Simulation summary

When Ti substituting for Sc (site 2 of 2) in Sc4In2AlN7 in C2/m (1 in 8) is calculated with r2SCAN meta-GGA, the lattice parameter a is 13.85 Å, the unit cell dimension b is 3.144 Å, the lattice constant c is 7.764 Å, the mean dopant-site bond length (CN = 6) is 2.157 Å and the change in average atomic volume is -1.084 %. When Pt3PdK4Rb2Cs2Te8 in P1, no. 1 is calculated with rev-vdW-DF2 (remark: doubtful: it includes the strain energy of another functional's geometry), the formation energy from the elements is -0.8 eV per atom. We ran HSE06 hybrid DFT on the NaRbSe(100) surface in P4/nmm, no. 129 (film 4.8 angstroms in thickness) and found that its calculated bandgap energy is 2.2 eV. When Se substituting for Te (site 1 of 7) in Bi3Sb3S2Te7 in P1 (1 in 14) is calculated with rVV10, the lattice parameter a is 4.334 Å, the unit cell dimension b is 10.43 Å, the lattice constant c is 11.44 Å, the mean dopant-site bond length (CN = 6) is 3.177 Å and the change in average atomic volume is -0.937 %. We ran r2SCAN meta-GGA on a (100) film of Pd2Au3In2 (about 9 Å thick (on the ordered crystal's own axes), with Cu for the outermost Pd) (remark: doubtful) and found that its workfunction is 4.7 eV. We ran PBEsol+D3(BJ) on PbMg2S3 in P-3m1, no. 164 (remark: doubtful: it includes the strain energy of another functional's geometry) and found that its formation energy from the elements is -1.3 eV per atom. When Ag4Al3 in C2/m is calculated with r2SCAN meta-GGA, the DOS near EF (about ±0.2 eV) is 0.282 states/eV per atom. We ran r2SCAN meta-GGA on the Co6Nb2Ta5(10-11) surface in R-3m, no. 166 (film 12.6 angstroms in thickness) and found that its DOS near EF (about ±0.2 eV) is 1.141 states/eV per atom.